Calculations on Ca2YCuOs4O14 (C2, No. 5) with r2SCAN+U (remark: the magnetic order is undecided) yield a largest atomic moment of 1.09 μB, a magnetisation of 0.00 T and a size of the spin polarisation at Fermi level of 0.00 %. With DFT-r2SCAN, we obtain for a MgScZrN3(100) slab (Cmcm, No. 63) a surface energy of 1.31 J/m2. With r2SCAN+rVV10, we obtain for MgScSbO5 (P-1, No. 2) a magnetic moment of 0.00 μB/atom. With DFT-r2SCAN, we obtain for SrBeSi (P63/mmc) a shear modulus of 51 GPa and a Young's modulus of 118 GPa.